With rev-vdW-DF2, we obtain for (CH3)2NNH2 adsorbed on Mo(110) precovered with 2.3 (Cp) per nm² (1.75 nm² cell) (remark: this method missed its lab check on clean surfaces) an E_ads (negative if bound) of -1.11 eV.
Calculations on Ru(dmbd)(CO)3 adsorbed on Ru(0001) precovered with 7.5 CO per nm² (1.59 nm² cell, dmbd: 2,3-dimethylbutadiene) with r²SCAN+rVV10//rev-vdW-DF2 (remark: the same calculation in rev-vdW-DF2 missed its lab check on clean surfaces) yield an E_ads (negative if bound) of -3.93 eV.
With RPBE-D3//r²SCAN+rVV10, we obtain for ZrCp(NMe2)3 adsorbed on fluorinated bixbyite Y2O3(111), with 3.1 bridging F per nm² (coverage 0.52 per nm², intact) (remark: not checked against measurements) an adsorption energy E_ads (negative = exothermic) of -1.56 eV.
With r²SCAN+rVV10, we obtain for InMe3 adsorbed on zinc-blende ZnS(110), with one H2S for each top Zn, a third of them split into SH and H (molecular adsorption, coverage 0.82 nm⁻²) (remark: not checked against measurements) an adsorption energy E_ads (negative = exothermic) of -0.86 eV.
With HSE06-D3//r²SCAN+rVV10, we obtain for GaMe3 adsorbed on bare monoclinic WO3(001) (coverage 0.92 per nm², intact) (remark: not checked against measurements; at best metastable, as a reacted form is lower in r2SCAN+rVV10) an adsorption energy E_ads (negative = exothermic) of -0.82 eV.
Calculations on H2O adsorbed on Al/Co-terminated CoAl(110) precovered with 13.2 O per nm² (0.91 nm² cell) with optB88-vdW//rev-vdW-DF2 (remark: the same calculation in rev-vdW-DF2 missed its lab check on clean surfaces; the surface itself rearranges; the layer rearranges into a higher form than its reference, and a lower one may exist; may include a further rebuilding of the surface) yield an E_ads (negative if bound) of -1.54 eV and a shift in adsorption energy vs. the clean surface (positive if weaker) of -1.07 eV.
With r²SCAN+rVV10, we obtain for SiH(NMe2)3 adsorbed on a free monolayer of WSe2 (molecular adsorption, coverage 0.66 nm⁻²) (remark: not checked against measurements) an adsorption energy E_ads (negative = exothermic) of -0.60 eV.
With rev-vdW-DF2, we obtain for AlH3(N(CH3)3) adsorbed on Al/Sc-terminated Al3Sc(111) precovered with 7.7 Br per nm² (1.16 nm² cell) (remark: this method missed its lab check on clean surfaces; an adsorbed state may be short-lived; only a state on top of the layer, and a chemisorbed one may have been missed; it may split as it lands) an E_ads (negative if bound) of -0.39 eV.